{"formula": "FePtCu", "sg": "Imm2", "case": "(010) surface, 9.1 Å film", "xc": "DFT-r2SCAN", "surface formation energy [J/m²]": 2.18}
{"formula": "As5Cu4U2(1 0 1)", "sg": "I4/mmm, tetragonal", "case": "3.9 Å film", "xc": "SevenNet-l3i5 (machine-learned potential)", "surface formation energy [J/m²]": 0.97}
{"formula": "GePdZr(0 0 1)", "sg": "Pnma, orthorhombic", "case": "11.5 Å film", "xc": "DFT-PBEsol", "surface formation energy [J/m²]": 2.37}
{"formula": "Al8GeIr2(0 1 0)", "sg": "C2/m, monoclinic", "case": "14.2 Å film", "xc": "SevenNet-l3i5 (machine-learned potential)", "surface formation energy [J/m²]": 1.22}
{"formula": "Au2RhSc(1 0 0)", "sg": "I-4m2, tetragonal", "case": "4.0 Å film", "xc": "DFT-r2SCAN", "surface formation energy [J/m²]": 1.50}
{"formula": "Ta3Zn2N", "sg": "P4132", "case": "(001) surface, 6.9 Å film", "xc": "DFT-PBEsol", "surface formation energy [J/m²]": 3.01}
{"formula": "CrRu2(10-10)", "sg": "P63/mmc, hexagonal", "case": "7.1 Å film", "xc": "DFT-r2SCAN", "remark": "doubtful: it includes the strain energy of another functional's geometry", "surface formation energy [J/m²]": 2.47}
{"formula": "BiLa6Se5(0 1 0)", "sg": "C2/m, monoclinic", "case": "19.5 Å film", "xc": "HSE12s", "remark": "doubtful: it includes the strain energy of another functional's geometry", "surface formation energy [J/m²]": 0.87}
{"formula": "Co6Nb5Ta2(10-11)", "sg": "R-3m, rhombohedral", "case": "12.6 Å film", "xc": "MACE-MPA-0 (machine-learned potential)", "surface formation energy [J/m²]": 2.53}
{"formula": "Ag5Pd4(0 0 1)", "sg": "I4/mmm, tetragonal", "case": "6.0 Å film", "xc": "DFT-r2SCAN", "surface formation energy [J/m²]": 1.36}
{"formula": "KCuS", "sg": "Pnma", "case": "(001) surface, 9.3 Å film", "xc": "DFT-HSE06", "surface formation energy [J/m²]": 0.38}
{"formula": "MoV(1 1 0)", "sg": "Pm-3m, cubic", "case": "12.9 Å film", "xc": "vdW-DF3-opt2", "surface formation energy [J/m²]": 3.01}